{"compound": "TiSTe", "system": "neutral Te vacancy in a sheet, under +3% of biaxial strain in its plane, 36-atom cell", "method": "AM05", "remark": "doubtful", "work function Φ [eV]": 4.9}
{"compound": "NiZrGe2(100) slab", "space_group": "Pmn2_1", "system": "3.9 Å thick", "method": "vdW-DF-cx", "work function Φ [eV]": 4.3}
{"compound": "NiAl", "system": "(110) film, about 12 Å thick", "method": "PBE", "work function Φ [eV]": 4.8}
{"compound": "WGeSi", "space_group": "I4mm", "system": "(100) surface, 9.9 Å film", "method": "LDA", "work function Φ [eV]": 5.1}
{"compound": "AuPt", "space_group": "P4/mmm", "system": "(110) surface, 11.9 Å film", "method": "PBE", "work function Φ [eV]": 5.6}
{"compound": "EuGe2-type CaSi2(11-20) slab", "system": "3.9 Å thick", "method": "PBE+D4", "work function Φ [eV]": 4.3}
{"compound": "NbHf5N6(100) slab", "space_group": "C2/m", "system": "14.2 Å thick", "method": "PBE", "work function Φ [eV]": 3.1}
{"compound": "FeAs2", "system": "(100) film, about 10 Å thick, with Bi for the outermost As", "method": "PBEsol", "work function Φ [eV]": 4.2}
{"compound": "Mn2BaP2", "system": "(101)-oriented slab, thickness of about 11 Å, with substitution of the outermost P by As", "method": "PBE", "work function Φ [eV]": 3.8}
{"compound": "ordered CoGe0.5Si0.5(001) slab", "space_group": "P2_1", "system": "13.5 Å thick", "method": "PBEsol", "work function Φ [eV]": 4.6}
{"compound": "Ga3Nb(100) slab", "space_group": "I4/mmm", "system": "7.7 Å thick", "method": "WC", "work function Φ [eV]": 4.3}
{"compound": "ordered Ca0.25Sr0.75(111) slab", "space_group": "Pm-3m", "system": "10.2 Å thick", "method": "PW91", "work function Φ [eV]": 1.1}
{"compound": "Ga2ZrScGe2(010) slab", "space_group": "Amm2", "system": "3.9 Å thick", "method": "r2SCAN", "work function Φ [eV]": 4.1}
{"compound": "NiPtGe2(100) slab", "space_group": "Pmn2_1", "system": "5.4 Å thick", "method": "PBEsol", "work function Φ [eV]": 4.6}
{"compound": "TiGeSi", "space_group": "C2/c", "system": "(001) surface, 10.8 Å film", "method": "PBEsol", "work function Φ [eV]": 4.0}
{"compound": "NiAs-type AlAs", "space_group": "P63/mmc", "system": "(11-20) surface, 9.4 Å film", "method": "PBEsol", "work function Φ [eV]": 5.1}
{"compound": "B20 MnSi(001) slab", "system": "4.5 Å thick", "method": "PBEsol", "work function Φ [eV]": 4.5}
{"compound": "CdCrTe2", "space_group": "R3m", "system": "(010) surface, 8.9 Å film", "method": "PBE", "work function Φ [eV]": 4.6}
{"compound": "RuZrP(010) slab", "space_group": "Pnma", "system": "7.7 Å thick", "method": "PBEsol", "work function Φ [eV]": 4.2}
{"compound": "PdSn4", "space_group": "Ccce", "system": "(001) surface, 6.4 Å film", "method": "PBEsol", "work function Φ [eV]": 4.2}
{"compound": "ordered W0.5Mo0.5", "system": "(001)-oriented slab, around 13 Å thick, {110} surface in the parent cubic setting", "method": "PBEsol+SOC", "work function Φ [eV]": 4.8}
{"compound": "InS(010) slab", "space_group": "Pnnm", "system": "21.4 Å thick", "method": "HSE06", "work function Φ [eV]": 4.6}
{"compound": "VTiSi4(010) slab", "space_group": "Amm2", "system": "8.7 Å thick", "method": "PBE", "work function Φ [eV]": 4.4}
{"compound": "NiCoMn2(110) slab", "space_group": "P4/mmm", "system": "4.0 Å thick", "method": "PBEsol", "work function Φ [eV]": 4.7}
{"compound": "Ga2NiS4", "system": "freestanding sheet", "method": "PBEsol", "work function Φ [eV]": 4.3}
{"compound": "InScNBi(11-20) slab", "space_group": "P3m1", "system": "5.3 Å thick", "method": "revPBE", "remark": "doubtful: the cells may differ in a second way, such as a distortion that only some of them made, so their differences needn't come from the stated change", "work function Φ [eV]": 3.2}
{"compound": "Al5Ag(100) slab", "space_group": "C2/m", "system": "7.0 Å thick", "method": "r2SCAN", "work function Φ [eV]": 4.0}
{"compound": "PtLi(11-20) slab", "space_group": "P-6m2", "system": "5.5 Å thick", "method": "PBEsol", "remark": "doubtful", "work function Φ [eV]": 4.2}
{"compound": "WC-type MoN(11-20) slab", "system": "10.0 Å thick", "method": "PBE", "work function Φ [eV]": 4.3, "measured": "MoN (phase not stated): work function 5.33 eV (capacitor top electrode material)"}
{"compound": "ordered PtGe0.5Si0.5(010) slab", "space_group": "P2_1/m", "system": "7.4 Å thick", "method": "PBE", "work function Φ [eV]": 4.7}
{"compound": "IrO2", "system": "(001)-oriented slab, thickness ≈ 10 Å", "method": "PBE", "work function Φ [eV]": 4.9}
{"compound": "D023-Ga3Zr(100) slab", "space_group": "I4/mmm", "system": "6.0 Å thick", "method": "PBE", "work function Φ [eV]": 4.0}